Calculated properties

CdIn4P4Se [R3m] (+1.2% shear strain between [1-100] and [11-20]) was studied in r²SCAN (remark: without LO-TO splitting), where its highest Γ-point phonon frequency equals 327 1/cm.